rev-vdW-DF2 run on Hf2In2C [R-3m] finished: volume = 19.5 Å³/atom
WC run on MnCoAl2 [P4/mmm] finished: volume = 11.9 Å³/atom
SOGGA run on TaCo2Ni [I-4m2], +3% shear strain between [100] and [001] finished: net magnetic moment = 0.40 μB/atom
MACE-MPA-0 (machine-learned potential) run on Co2PdSe4 [P1], Cm order finished: volume = 17.6 Å³/atom